Simulation summary

Compound; Space group; Theory; Mean density of states in a window of roughly ±0.2 eV centred on E_F [states/eV per atom]
BaAg3Si; R3m; PBEsol+SOC; 0.355